Formula	Symmetry	Functional	Formation energy from the elements [eV atom⁻¹]
Al4Ir2Re3W	P4mm, no. 99	r²SCAN	-0.55